Simulation summary

H₂S₂SeTh₂, arsenic substitutional on selenium in a sheet, 1 of 4 replaced by optB86b-vdW (remark: doubtful: it includes the strain energy of another functional's geometry) -> substitution energy 2.58 eV
Au₂GaTe₃ (Cc), iodine substitutional on tellurium (site 3 of 3), 1 of 18 replaced by HSE06 (remark: doubtful: it includes the strain energy of another functional's geometry) -> substitution energy -0.26 eV
KYRuH6 (F-43m), Ba substituting for K, 1 in 8 by HSE06 (remark: doubtful: it includes the strain energy of another functional's geometry) -> substitution energy 0.08 eV
CdHg₂Se₅Zn₂ (F222), antimony substitutional on selenium (next to 2 Hg and 2 Zn), 1 of 15 replaced by PBEsol -> substitution energy 1.73 eV
BGeNb₂ (P6₃/mmc), gallium substitutional on germanium, 1 of 8 replaced by r²SCAN (remark: doubtful) -> substitution energy 0.22 eV
Ti7CuAl6 (P2/m), Mo substituting for Ti (site 2 of 4), 1 in 14 by PBEsol -> substitution energy 0.36 eV
bridgmanite (MgSiO3) (Pnma), As substituting for Mg, 1 in 8 by WC (remark: doubtful: it includes the strain energy of another functional's geometry) -> substitution energy 7.54 eV
Ir2Si (Pnma), Al substituting for Si, 1 in 8 by HSE06 -> substitution energy -0.27 eV
Fe5Al8 (I-43m), Zn substituting for Fe (13-fold site), 1 in 10 by MS1 (remark: doubtful: it includes the strain energy of another functional's geometry) -> substitution energy 0.62 eV
Ba₄O₁₀Ru₃ (Cmce), chlorine substitutional on oxygen (site 1 of 4), 1 of 20 replaced by r2SCAN+D3(BJ) (remark: doubtful: it includes the strain energy of another functional's geometry) -> substitution energy 1.78 eV
Pd3Au3Ga2 (P-62m), Li substituting for Pd, 1 in 9 by PET-OMat-S (machine-learned potential) -> substitution energy -0.25 eV
GaIr₂Y₅ (Fmmm), mercury substitutional on gallium, 1 of 4 replaced by BEEF-vdW (remark: doubtful: it includes the strain energy of another functional's geometry) -> substitution energy 0.26 eV